DFT results

cubic MgGa5O8 [F-43m]
functional: DFT-r2SCAN
volume: 10.6 Å³/atom

monoclinic Cu8Mg4Ge4Te15Cl [Cm]
functional: HSEsol
volume: 27.7 Å³/atom

orthorhombic Zn2GaPN4 [Pmn21]
functional: DFT-r2SCAN
volume: 10.6 Å³/atom

monoclinic CuPdTe4 [P2/m]
functional: DFT-r2SCAN
volume: 24.6 Å³/atom